Calculated properties

According to HSE06 on r2SCAN+rVV10 geometries, a 7-layer stack of WSe2 in AbA BcB CaC AbA BcB CaC AbA stacking (sites lettered from the bottom, anions in capitals) (remark: not checked against measurements) has a proportion of the conduction-band-edge state localised in layer 4 from the bottom of 12 %, a proportion of the conduction-band-edge state localised in layer 5 from the bottom of 4 %, a proportion of the conduction-band-edge state localised in layer 6 from the bottom of 1 % and a proportion of the conduction-band-edge state localised in layer 7 from the bottom of 0.00 %.
According to r2SCAN+rVV10, a 7-layer MoS2 slab with the stacking sequence AbA-BcB-CaC-AbA-BcB-CaC-AbA (stacking listed bottom to top, anions in uppercase) (remark: not checked against measurements) has a proportion of the conduction-band-edge state localised in layer 4 from the bottom of 0.00 %, a proportion of the conduction-band-edge state localised in layer 5 from the bottom of 0.00 %, a proportion of the conduction-band-edge state localised in layer 6 from the bottom of 0.00 % and a proportion of the conduction-band-edge state localised in layer 7 from the bottom of 0.00 %.